niobium phosphide(110) slab (I4₁md, tetragonal), slab thickness = 8.2 Å by DFT-PBEsol => E_vac − E_F 4.00 eV
tetrataenite (NiFe), (110) surface plane, slab thickness = 3.5 Å by DFT-PBEsol => E_vac − E_F 4.78 eV
α-tungsten diphosphide(100) slab, slab thickness = 11.1 Å by RPBE => E_vac − E_F 4.55 eV
MoGeC₂(112̄0) slab (P3m1, trigonal), slab thickness = 4.8 Å by DFT-PBE => E_vac − E_F 4.68 eV
CaMnSi (P4/nmm), (100) surface, 5.8 Å film by DFT-PBE => E_vac − E_F 3.19 eV
t-tellurium(0001) slab, slab thickness = 13.9 Å by DFT-HSE06 => E_vac − E_F 4.78 eV [measured: Te (A8, P3121): work function 4.76 eV (photoelectric)]
Ru₂PtNi(110) slab (P4mm, tetragonal), slab thickness = 3.8 Å by DFT-PBE => E_vac − E_F 5.15 eV
Sn₃SSe₅, Cl_Se (site 4 of 5) in a sheet, 1 in every 15 substituted by DFT-r2SCAN => E_vac − E_F 5.19 eV